Computed values

At the the study of a magnetic slab (r2SCAN) level, Mn2AlSiAs4 (I-4) shows a bulk-to-surface increase in magnetic moment Δμ of the most strongly magnetic species of -0.13 μ_B.